Simulation summary

With DFT-PBEsol, we obtain for a sheet of SnGeBi4Te8 (+2% uniaxial strain along a shortest lattice vector) a transverse strain in the plane of -0.488 %.
Calculations on a two-dimensional (2D) nanosheet of SnCuO2 (+2% uniaxial strain along a shortest lattice vector) with DFT-PBEsol (remark: doubtful) yield a transverse strain in the plane of -0.955 %.
With DFT-PBE, we obtain for a sheet of Ge2PBr (+2.4% uniaxial strain along a shortest lattice vector) a transverse strain in the plane of -0.754 %.
With DFT-PBE, we obtain for a two-dimensional (2D) nanosheet of NbCoS4 (+1% uniaxial strain along a shortest lattice vector) a transverse strain in the plane of -0.208 %.
Calculations on a two-dimensional (2D) nanosheet of titanium tribromide (+0.75% uniaxial strain along a shortest lattice vector) with DFT-PBEsol yield a transverse strain in the plane of -0.127 %.
With DFT-PBE, we obtain for a two-dimensional (2D) nanosheet of ZrWS4 (-0.5% uniaxial strain in its plane, at right angles to a shortest lattice vector) a transverse strain in the plane of 0.136 %.
Calculations on a two-dimensional (2D) nanosheet of Mo2SSe3 (+2% uniaxial strain along a shortest lattice vector) with DFT-PBE yield a transverse strain in the plane of -0.483 %.
With DFT-PBEsol, we obtain for a two-dimensional (2D) nanosheet of Sn2ZrHfSe8 (+1.2% uniaxial strain along a shortest lattice vector) a transverse strain in the plane of -0.306 %.
Calculations on a sheet of WMoSe4 (+0.75% uniaxial strain in its plane, at right angles to a shortest lattice vector) with DFT-PBEsol yield a transverse strain in the plane of -0.140 %.
With DFT-PBE, we obtain for a two-dimensional (2D) nanosheet of SnGeSb4Te8 (-0.8% uniaxial strain in its plane, at right angles to a shortest lattice vector) a transverse strain in the plane of 0.206 %.
With DFT-PBEsol, we obtain for a two-dimensional (2D) nanosheet of TiSTe (+1.5% uniaxial strain in its plane, at right angles to a shortest lattice vector) a transverse strain in the plane of -0.236 %.
With DFT-PBEsol, we obtain for a two-dimensional (2D) nanosheet of arsenic trisulfide (-1% uniaxial strain in its plane, at right angles to a shortest lattice vector) a transverse strain in the plane of 0.974 %.
Calculations on a two-dimensional (2D) nanosheet of MoWTe4 (+3% uniaxial strain along a shortest lattice vector) with DFT-PBE yield a transverse strain in the plane of -0.665 %.
Calculations on a two-dimensional (2D) nanosheet of WTaS2Se2 (+0.8% uniaxial strain in its plane, at right angles to a shortest lattice vector) with DFT-PBEsol yield a transverse strain in the plane of -0.186 %.
With DFT-PBE, we obtain for a sheet of HfSnSeS3 (+1.6% uniaxial strain in its plane, at right angles to a shortest lattice vector) a transverse strain in the plane of -0.253 %.
Calculations on a two-dimensional (2D) nanosheet of FeNiPBr (-0.8% uniaxial strain in its plane, at right angles to a shortest lattice vector) with DFT-PBEsol yield a transverse strain in the plane of 0.219 %.